When a two-dimensional (2D) nanosheet of SnGeSe4 is calculated with DFT (PBE), the IP is 5.8 eV. We ran PBEsol+D3 on a sheet of Bi2InSbTe6 (remark: doubtful) and found that its IP is 5.2 eV. When a sheet of In2Ga2Se3Te (+0.75% biaxial strain in its plane) is calculated with DFT (PBE) (remark: doubtful), the IP is 5.3 eV. We ran DFT (PBE) on a two-dimensional (2D) nanosheet of YInTe2Cl2 (in-plane ε_xx = ε_yy = +2.4%) (remark: doubtful) and found that its IP is 5.9 eV. When a two-dimensional (2D) nanosheet of Al2TeSe (with the lattice vectors of Ga2TeSe) is calculated with HSE06 hybrid DFT (remark: doubtful), the IP is 5.9 eV. When a two-dimensional (2D) nanosheet of GaTe is calculated with rSCAN, the IP is 5.6 eV. We ran vdW-DF-cx on a sheet of GeSb2Se4 (remark: doubtful) and found that its IP is 4.9 eV. We ran r2SCAN meta-GGA on a two-dimensional (2D) nanosheet of HfTiS2Se2 (in-plane ε_xx = ε_yy = +1.6%) and found that its IP is 6.1 eV.